DFT results

1. reduced-density amorphous InGaZnO4 (ρ = 4.75 g cm⁻³), O atom (neighbours Zn at 1.83 Å (which has 3 O), Ga at 1.88 Å (4 O), In at 2.08 Å (4 O); 3.21 Å from the defect) at an O vacancy (charge +2; the missing O was bonded to 2 In and 1 Zn; nearest metals Zn at 2.4 Å, Zn at 2.8 Å, In at 2.9 Å, Ga at 3.9 Å and Zn at 4.0 Å): LAK ΔSCF on r²SCAN geometries (remark: not checked against measurements; a learned potential made the glass; includes a lasting rearrangement of the glass; without the cell's charged background, about 0.2 eV higher per unit of positive charge) O 1s binding energy relative to the average for oxygen in the defect-free film 0.54 eV